wurtzite GaN doped with 8.33% B on the cation sites, (0001) layer under equibiaxial strain of +2%, one Ga44B4N48 special quasi-random cell, domain-wall-free polarity inversion through the h-BN-like layered structure
functional: r2SCAN+rVV10
volume per cation site (at the transition state): 21.97 Å³
c/a ratio (at the transition state): 1.566
calculated band gap (at the transition state): 2.4 eV

polar orthorhombic (Pca2_1) HfO2, Zr on 75% of cation sites, dopants filling adjacent cation planes in turn, planes normal to the polar phase's c axis, stress: 0, cell: Zr24Hf8O64, polarization reversal path: lowest found without constraints, formula units switched: 32
functional: r2SCAN+rVV10
volume per cation site (at the transition state): 33.75 Å³
calculated band gap (at the transition state): 4.7 eV

wurtzite AlN with Mg on 16.7% of the cation sites and Si on 16.7% of the cation sites, stress-free, one quasi-random Al32Mg8Si8N48 cell
functional: r2SCAN+rVV10
volume per cation site: 20.96 Å³
c/a ratio: 1.599
mean internal parameter u: 0.3819

wurtzite AlN:B with 16.7% cation substitution and B columns running along the c axis, relaxed lattice, Al40B8N48 simulation cell
functional: r2SCAN+rVV10
volume per cation site: 19.06 Å³
c/a ratio: 1.596
mean internal parameter u: 0.3830

Sr-substituted polar orthorhombic HfO2 with Sr on 3.12% of cation sites and 1.56% of the O sites vacant to compensate it, (111) film biaxially strained by 0%, one Hf31SrO63 SQS, P reversal in 32 f.u., lowest path found, path unconstrained
functional: r2SCAN+rVV10
volume per cation site (at the transition state): 33.74 Å³
calculated band gap (at the transition state): 4.3 eV

ferroelectric Pca21-phase HfO2 with uncompensated V_O (1.56% of O sites), lattice-matched to the (111) plane of the polar phase at 0% biaxial strain, in its own lowest-energy orientation, Hf32O63 supercell
functional: r2SCAN+rVV10
volume per cation site: 33.01 Å³
mean in-plane stress (positive if tensile): -0.1 GPa

Mg-substituted polar orthorhombic ZrO2 with Mg on 3.12% of cation sites and 1.56% of the O sites vacant to compensate it, (001) film biaxially strained by -3%, one Zr31MgO63 SQS, P reversal in 32 f.u., lowest path found, path unconstrained
functional: r2SCAN+rVV10
volume per cation site (at the transition state): 32.61 Å³
calculated band gap (at the transition state): 4.0 eV

wurtzite Al0.67Sc0.33N with Ga on 8.33% of the cation sites, (0001) film at +3% biaxial strain, one quasi-random Al28Sc16Ga4N48 cell, lowest unconstrained path found for polarization reversal in 48 formula units
functional: r2SCAN+rVV10
volume per cation site (at the transition state): 23.26 Å³
c/a ratio (at the transition state): 1.411
calculated band gap (at the transition state): 2.5 eV